First-principles data

formula	space group	theory	lightness in the CIE L*a*b* color space	a* value	b*	chroma in the CIE L*a*b* colour space
Ba<sub>2</sub>Ag<sub>2</sub>Au<sub>3</sub>	Cmcm	r2SCAN	78	-2	9	9
Mg<sub>6</sub>PdAu<sub>5</sub>	Immm	r2SCAN	94	-1	1	2
NiRuP4	P2/m	r2SCAN	75	-1	-2	3
Y4SbAsSe2	P2/m	r2SCAN+rVV10	56	-2	-10	10